CoNiSi4 (C2/m), (001) surface, film 19.3 angstroms in thickness by GGA-PBEsol => γ_surf 2.03 J/m2
CsCl-type AuLu, (110) surface, film 20.0 angstroms in thickness by r2SCAN meta-GGA (remark: doubtful: it includes the strain energy of another functional's geometry) => γ_surf 1.17 J/m2
CFKO3Sr (P-6m2), (11-20) surface, film 7.8 angstroms in thickness by GGA-PBE (remark: doubtful: it includes the strain energy of another functional's geometry) => γ_surf 0.43 J/m2
ordered GaP0.5As0.5 (P3m1), (11-20) surface, film 5.9 angstroms in thickness by GGA-PBE (remark: doubtful: it includes the strain energy of another functional's geometry) => γ_surf 0.58 J/m2
BiHfSbSr (R3m), (11-20) surface, film 8.5 angstroms in thickness by optB88-vdW (remark: doubtful: it includes the strain energy of another functional's geometry) => γ_surf 0.78 J/m2
Heusler MnCo2Si (Fm-3m), (110) surface, 7.9 Å film by PET-OMat-S (machine-learned potential) => γ_surf 2.14 J/m2
NiSb2 (Pnnm), (010) surface, 15.9 Å film by GGA-PBE => γ_surf 0.76 J/m2
orthorhombic platinum silicide, (010) surface, film 10.8 angstroms in thickness by AM05 (remark: doubtful: it includes the strain energy of another functional's geometry) => γ_surf 1.66 J/m2
Si4VW (Cmmm), (010) surface, film 15.6 angstroms in thickness by GGA-PBEsol => γ_surf 2.59 J/m2
AlCu4 (R-3m), (10-11) surface, film 9.2 angstroms in thickness by PET-OMat-S (machine-learned potential) => γ_surf 1.26 J/m2
CrMoCN (P3m1), (11-20) surface, 4.2 Å film by vdW-DF-cx (remark: doubtful: it includes the strain energy of another functional's geometry) => γ_surf 3.22 J/m2
CNTaTi (R3m), (11-20) surface, film 4.6 angstroms in thickness by SevenNet-0 (machine-learned potential) => γ_surf 2.63 J/m2